Li2MoS4 [#227]
functional: HSE06
calculated bandgap: 1.62 eV